Simulation summary

* Cd7Se5Te2 in R-3m, no. 166: PET-MAD-S 1.6 (machine-learned potential) elastic constant C44 30.81 GPa, Poisson's ratio (Hill average) 0.294, longitudinal speed of sound in a polycrystal 3.726 km/s, transverse speed of sound in a polycrystal 2.014 km/s, elastic Debye temperature 230.8 K
* WRuCu2 in I-4m2, no. 119: PET-OMat-S (machine-learned potential) elastic constant C44 94.72 GPa, Poisson's ratio (Hill average) 0.360
* TiPtPd2 in P4/mmm: r2SCAN elastic constant C44 126.8 GPa, Poisson's ratio (Hill average) 0.291, longitudinal speed of sound in a polycrystal 5.335 km/s, transverse speed of sound in a polycrystal 2.896 km/s, elastic Debye temperature 391.0 K
* Ba5Sb2OSe in P4/mmm, no. 123: MACE-MPA-0 (machine-learned potential) elastic constant C44 15.19 GPa, Poisson's ratio (Hill average) 0.257, longitudinal speed of sound in a polycrystal 3.392 km/s, transverse speed of sound in a polycrystal 1.939 km/s, elastic Debye temperature 190.7 K
* In5GaSb6 in P31m: PET-MAD-S 1.6 (machine-learned potential) elastic constant C44 17.58 GPa, Poisson's ratio (Hill average) 0.287, Vickers hardness (empirical estimate) 3.274 GPa, longitudinal speed of sound in a polycrystal 3.596 km/s, transverse speed of sound in a polycrystal 1.966 km/s, elastic Debye temperature 201.7 K
* FeRuRhGe in F-43m, no. 216: HSE06 elastic constant C44 111.9 GPa, largest spin moment on one atom 3.616 μB, Poisson's ratio (Hill average) 0.343, longitudinal speed of sound in a polycrystal 5.821 km/s, transverse speed of sound in a polycrystal 2.848 km/s, elastic Debye temperature 401.3 K
* SrAgGe3 in I4mm, no. 107: MACE-MPA-0 (machine-learned potential) elastic constant C44 19.48 GPa, Poisson's ratio (Hill average) 0.385, longitudinal speed of sound in a polycrystal 3.473 km/s, transverse speed of sound in a polycrystal 1.503 km/s, elastic Debye temperature 178.4 K
* PbSi6C7 in R3m: PET-OMAD-S (machine-learned potential) elastic constant C44 107.0 GPa, Poisson's ratio (Hill average) 0.209, longitudinal speed of sound in a polycrystal 8.829 km/s, transverse speed of sound in a polycrystal 5.352 km/s, elastic Debye temperature 784.0 K
* CaB2C2 in I4/mcm: PET-OMAD-S (machine-learned potential) elastic constant C44 57.20 GPa, Poisson's ratio (Hill average) 0.213, longitudinal speed of sound in a polycrystal 9.973 km/s, transverse speed of sound in a polycrystal 6.020 km/s, elastic Debye temperature 909.3 K
* Cd2Hg3Te5 in R3m: PBEsol elastic constant C44 12.14 GPa, Poisson's ratio (Hill average) 0.349, longitudinal speed of sound in a polycrystal 2.922 km/s, transverse speed of sound in a polycrystal 1.408 km/s, elastic Debye temperature 144.9 K
* Ta4GaSiN2 in P-6m2, no. 187: PET-OMat-S (machine-learned potential) elastic constant C44 143.5 GPa, Poisson's ratio (Hill average) 0.343, longitudinal speed of sound in a polycrystal 4.932 km/s, transverse speed of sound in a polycrystal 2.411 km/s, elastic Debye temperature 337.3 K
* Mg4NiCu in I422, no. 97: PBEsol elastic constant C44 33.55 GPa, Poisson's ratio (Hill average) 0.304, longitudinal speed of sound in a polycrystal 5.364 km/s, transverse speed of sound in a polycrystal 2.844 km/s, elastic Debye temperature 367.0 K